Simulation summary

According to rev-vdW-DF2//r²SCAN+rVV10, the reaction AlCH3(g) → AlCH3* (adsorption of a growth species) on clean InN(0001)-2×2 with In adatoms (1.30 nm² cell) (remark: not checked against measurements; its electronic state is in doubt) has an adsorption energy E_ad (more negative means stronger binding) of -2.75 eV.
According to BEEF-vdW on rescaled rev-vdW-DF2 geometries, surface-bound atomic oxygen on titanium (0001) (O coverage 1.9 atoms/nm², lowest-energy site) (remark: the same calculation in rev-vdW-DF2 missed its lab check on pure metals; magnetic, but relaxed without spin) has a ΔE_ads for H2O(g) + * → O* + H2(g) (negative if exothermic) of -3.56 eV.
According to rev-vdW-DF2 on r²SCAN+rVV10 geometries, one H2 molecule on free-standing monolayer 1H-MoTe2 with a single Te site vacant in the top layer (remark: r2SCAN+rVV10 missed its lab check on the few such cases measured; the molecule can also react with the sheet) has a physisorption energy on the upper side, negative if bound of -0.086 eV.
According to ωB97M-V//r²SCAN+rVV10, the reaction InCH3(g) → InCH3* (adsorption of a growth species) on clean GaAs (110) facet (lateral cell area of 1.35 nm²) (remark: not checked against measurements) has an adsorption energy E_ad (more negative means stronger binding) of -1.70 eV.
At the RPBE on rescaled rev-vdW-DF2 geometries level, atomic S on the Co/Si-terminated CoSi2(110) surface (1.2 S atoms/nm², most stable site) (remark: the same calculation in rev-vdW-DF2 missed its lab check on pure metals) shows a ΔE_ads for H2S(g) + * → S* + H2(g) (negative if exothermic) of -0.86 eV.
According to BEEF-vdW on rescaled rev-vdW-DF2 geometries, O adsorbed on Al/Ru-terminated RuAl(110) (O coverage 1.3 atoms/nm², lowest-energy site) (remark: the same calculation in rev-vdW-DF2 missed its lab check on pure metals) has a ΔE_ads for H2O(g) + * → O* + H2(g) (negative if exothermic) of -0.63 eV.
According to r²SCAN+rVV10, the reaction GaH(g) → GaH* (adsorption of a growth species) on H-passivated GaN(000-1) (0.75 ML H coverage, 1.05 nm² surface cell) (remark: not checked against measurements) has an adsorption energy E_ad (more negative means stronger binding) of -1.58 eV.
At the BEEF-vdW on rescaled rev-vdW-DF2 geometries level, F adsorbed on Si/Ti-terminated TiSi(210) (axes b < c < a, 1.0 F atoms/nm², most stable site) (remark: the same calculation in rev-vdW-DF2 missed its lab check on pure metals) shows a chemisorption energy of F relative to HF(g) − ½ H2(g), negative if exothermic of -1.47 eV.